Computed values

Task: estimate the r2SCAN meta-GGA result for the Ru-Ru pair (Ru on Cu's site) in Cu (Fm-3m) (108-site supercell).
Answer: pair separation r(Ru–Ru) for the most stable structure identified 2.42 angstrom